Calculated properties

β-Ga2O3 (space group C2/m), Cl on O's site next to N on O's site, in its lowest form at each charge by HSE06 hybrid DFT (remark: the pair may not be bound; not checked against measurements) => change in defect formation energy at -1.5% volumetric strain under hydrostatic deformation, charge state +2, Fermi level at the VBM 248 meV, change in defect formation energy at +1.5% volumetric strain under hydrostatic deformation, charge state +2, Fermi level at the VBM -242 meV, E_form(ε_biax = -2%) − E_form(ε_biax = 0), (001) plane, q = +2, E_F = E_V 622 meV, E_form(ε_biax = +2%) − E_form(ε_biax = 0), (001) plane, q = +2, E_F = E_V -394 meV, strain-induced shift in formation energy for charge state q = +2 with E_F at the valence band maximum, uniaxial stress along [100], ε = -1% 108 meV, strain-induced shift in formation energy for charge state q = +2 with E_F at the valence band maximum, uniaxial stress along [100], ε = +1% -104 meV